Calculated properties

According to r2SCAN+rVV10, the reaction H2O(g) → OH* + H* (dissociative adsorption; OH goes to the In atom and H to the P atom) at the two atoms of one dimer (bare In and bare P) on clean InP(001)-(2×4) in the mixed-dimer model (slab model with a 2.77 nm² lateral cell) has an O-In internuclear distance across the new bond in the optimized product structure of 2.02 Å and a H-P internuclear distance across the new bond in the optimized product structure of 1.42 Å.
At the r2SCAN+rVV10 level, the ligand transfer F* + Hhfac → hfac* + HF, which hands hfac to a top In atom (originally bonded to 6 F) on InF3(01-12) facet (periodic surface cell, 1.17 nm² in area) (remark: the product has a lower form) shows an equilibrium length of the newly formed O-In bond in the optimized product structure of 2.11 Å.
According to r2SCAN+rVV10, the ligand transfer O* + Hacac → O-H* + acac*, which hands acac to a top In atom (originally bonded to 5 O) on clean In2O3(111) slab with the bixbyite structure (periodic surface cell, 1.78 nm² in area) has an equilibrium length of the newly formed O-In bond in the optimized product structure of 2.27 Å and an equilibrium length of the newly formed H-O bond in the optimized product structure of 0.97 Å.